DFT results

Sc4Pd2AgGa in R-3m, neutral Ag-on-Sc antisite (14-fold site), 32-atom cell, from the pure elements | DFT (r2SCAN) | formation energy 0.85 eV
ZrSe2 in R-3m, No. 166, atomically thin sheet, 1-layer | vdW-DF-cx | electron effective mass 0.38 m_e
ZrTi5Sn2 in Pmm2, No. 25 | PET-OMAD-S (machine-learned potential) | shear modulus (Hill average) 44.73 GPa | Young's modulus (Hill average) 118.6 GPa | highest zone-centre vibration of the computed cell 251.1 cm⁻¹ | energy of mixing from Ti3Sn and Zr3Sn in the Pmmn structure 27.90 meV/atom | Poisson's ratio (Hill average) 0.326 | longitudinal speed of sound in a polycrystal 5.163 km/s
Ta4Ru3Al in P4/mmm, No. 123, (110) surface, 6.3 Å thick | HSEsol | theoretical band gap 0.00 eV
MgZn3S3Te in P3m1, No. 156, neutral antisite tellurium on the sulfur sublattice (Te_S) (site 3 of 6), 48-site supercell, all Δμ = 0 relative to the elemental phases | DFT (LDA) (remark: doubtful: it includes the strain energy of another functional's geometry) | formation energy 0.67 eV
CdTaNbO6 in Cm | DFT (PBEsol) | static dielectric constant 16.2
Ag8P in I4/mmm, No. 139 | DFT (r2SCAN) | density of states within about 0.4 eV of the Fermi level 0.280 states/eV per atom
SrAsH in R3m, No. 160, neutral vacant strontium site (Va_Sr), cell size N_atoms = 36 | rMS-RPBEl | theoretical widest gap near the Fermi level 1.146 eV | theoretical gap between filled and empty levels 0.000 eV